DFT results

amorphous SiO2 with 4.1 OH per nm², tricarbonyl(trimethylenemethane)ruthenium adsorbed on a full inhibitor layer of acetic acid (bound by AcOH + OH* → C2H3O2* + H2O; 3.4 per nm²), less one molecule per cell,, 1.45 nm² cell, gas at 10 Pa
functional: transition-state theory on HSE06-D3(BJ)//r²SCAN+rVV10
remark: not checked against measurements; one patch of a glass that a learned potential made; the slab has a lower form; with estimated vibrations
log10 of the equilibrium fractional coverage by the intact molecule, ignoring reactions (250 °C): -8.2

amorphous NiAl, melt-quenched
functional: DFT-PBEsol
remark: a learned potential made the glass
typical distance from Al to the nearest Al: 2.66 Å
typical distance from Al to the nearest Ni: 2.36 Å
typical distance from Ni to the nearest Ni: 2.47 Å

the C40 NbSi2(0001) / 6.7 O atoms per nm² / C40 NbSi2(0001) junction, listed from the bottom up, close-packed rows parallel
functional: DFT-r2SCAN
remark: this method missed its lab check; an idealized interface; the parted faces rebuild; it has moments that may be an artifact
work of separation (at the weakest cut): 2.10 J/m²

amorphous indium gallium zinc oxide with an atomic ratio of In:Ga:Zn = 1:1:2, Zn atom (neighbours O at 1.83, 1.91 and 2.20 Å; H at 1.65 Å; nearest metal Ga at 2.74 Å; 1.65 Å from the defect) at an O vacancy holding one H (charge +1; as H on metal; the missing O was bonded to 1 In and 3 Zn; nearest metals Zn at 1.8 Å, In at 2.1 Å, Zn at 2.3 Å, Zn at 2.5 Å and Zn at 3.6 Å)
functional: HSE06 ΔSCF on r²SCAN geometries
remark: not checked against measurements; a learned potential made the glass; without the cell's charged background, about 0.2 eV higher per unit of positive charge
core-level Zn 2p binding-energy shift (relative to its element's mean in the defect-free film): 0.37 eV